DFT results

With MGGAC, we obtain for the (11-20) surface of Al2Pt2LaMg [P-3m1] (8.8 Å thin film) a density of states within about 0.2 eV of the Fermi level of 0.579 states/eV per atom.